Simulation summary

[r²SCAN shifted to the HSE06 gap] LiSrGaN2 in C2/m: photon energy hν at the 1 per micron onset of direct absorption = 3.21 eV, calculated absorption threshold measured from the band-gap energy = 0.04 eV, photon energy hν at the 10 per micron onset of direct absorption = 3.93 eV, direct optical absorption coefficient α at λ = 589 nm = 0.00 per μm, ideal solar cell efficiency for a 0.5 μm thick absorber with direct absorption only = 2.7 %
[r²SCAN shifted to the HSE06 gap] Mg3(OH)2F4 in Pnnm: photon energy hν at the 1 per micron onset of direct absorption = 7.92 eV, calculated absorption threshold measured from the band-gap energy = 0.06 eV, photon energy hν at the 10 per micron onset of direct absorption = 9.03 eV, direct optical absorption coefficient α at λ = 589 nm = 0.00 per μm, ideal solar cell efficiency for a 0.5 μm thick absorber with direct absorption only = 0.0 %
[r²SCAN shifted to the HSE06 gap] Cs2Zn(N3)4 in Pca21: photon energy hν at the 1 per micron onset of direct absorption = 5.33 eV, calculated absorption threshold measured from the band-gap energy = 0.02 eV, photon energy hν at the 10 per micron onset of direct absorption = 5.53 eV, direct optical absorption coefficient α at λ = 589 nm = 0.00 per μm, ideal solar cell efficiency for a 0.5 μm thick absorber with direct absorption only = 0.0 %
[r²SCAN shifted to the HSE06 gap] SrHf4(PO4)6 in R-3: photon energy hν at the 1 per micron onset of direct absorption = 7.09 eV, calculated absorption threshold measured from the band-gap energy = 0.03 eV, photon energy hν at the 10 per micron onset of direct absorption = 7.33 eV, direct optical absorption coefficient α at λ = 589 nm = 0.00 per μm, ideal solar cell efficiency for a 0.5 μm thick absorber with direct absorption only = 0.0 %
[r²SCAN+rVV10 shifted to the HSE06 gap] TlTaSBr4 in C2: photon energy hν at the 1 per micron onset of direct absorption = 2.99 eV, calculated absorption threshold measured from the band-gap energy = 0.16 eV, photon energy hν at the 10 per micron onset of direct absorption = 3.56 eV, direct optical absorption coefficient α at λ = 589 nm = 0.00 per μm, ideal solar cell efficiency for a 0.5 μm thick absorber with direct absorption only = 4.2 %
[r²SCAN shifted to the HSE06 gap] SrB2S4 in P21/c: photon energy hν at the 1 per micron onset of direct absorption = 4.06 eV, calculated absorption threshold measured from the band-gap energy = 0.24 eV, photon energy hν at the 10 per micron onset of direct absorption = 4.67 eV, direct optical absorption coefficient α at λ = 589 nm = 0.00 per μm, ideal solar cell efficiency for a 0.5 μm thick absorber with direct absorption only = 0.1 %
[r²SCAN+U shifted to the HSE06 gap] SrUCl6 in R-3: photon energy hν at the 1 per micron onset of direct absorption = 4.70 eV, calculated absorption threshold measured from the band-gap energy = 1.40 eV, photon energy hν at the 10 per micron onset of direct absorption = 4.80 eV, direct optical absorption coefficient α at λ = 589 nm = 0.00 per μm, ideal solar cell efficiency for a 0.5 μm thick absorber with direct absorption only = 0.2 %
[r²SCAN shifted to the HSE06 gap] Ba2NpF8 in C2/m: photon energy hν at the 1 per micron onset of direct absorption = 4.57 eV, calculated absorption threshold measured from the band-gap energy = 0.59 eV, photon energy hν at the 10 per micron onset of direct absorption = 7.42 eV, direct optical absorption coefficient α at λ = 589 nm = 0.00 per μm, ideal solar cell efficiency for a 0.5 μm thick absorber with direct absorption only = 0.0 %
[r²SCAN shifted to the HSE06 gap] Ba2CaPbF8 in I4/mmm: photon energy hν at the 1 per micron onset of direct absorption = 6.85 eV, calculated absorption threshold measured from the band-gap energy = 0.69 eV, photon energy hν at the 10 per micron onset of direct absorption = 6.85 eV, direct optical absorption coefficient α at λ = 589 nm = 0.00 per μm, ideal solar cell efficiency for a 0.5 μm thick absorber with direct absorption only = 0.0 %
[r²SCAN+rVV10 shifted to the HSE06 gap] C15H12N2OS in P-1: photon energy hν at the 1 per micron onset of direct absorption = 3.71 eV, calculated absorption threshold measured from the band-gap energy = 0.12 eV, photon energy hν at the 10 per micron onset of direct absorption = 3.98 eV, direct optical absorption coefficient α at λ = 589 nm = 0.00 per μm, ideal solar cell efficiency for a 0.5 μm thick absorber with direct absorption only = 0.5 %
[r²SCAN shifted to the HSE06 gap] Li2(NH3BH3)(BH4)2 in Pnma: photon energy hν at the 1 per micron onset of direct absorption = 7.96 eV, calculated absorption threshold measured from the band-gap energy = 0.13 eV, photon energy hν at the 10 per micron onset of direct absorption = 8.30 eV, direct optical absorption coefficient α at λ = 589 nm = 0.00 per μm, ideal solar cell efficiency for a 0.5 μm thick absorber with direct absorption only = 0.0 %
[r²SCAN shifted to the HSE06 gap] Na2Li2NpO4 in C2/m: photon energy hν at the 1 per micron onset of direct absorption = 3.58 eV, calculated absorption threshold measured from the band-gap energy = 0.47 eV, photon energy hν at the 10 per micron onset of direct absorption = 4.16 eV, direct optical absorption coefficient α at λ = 589 nm = 0.00 per μm, ideal solar cell efficiency for a 0.5 μm thick absorber with direct absorption only = 1.8 %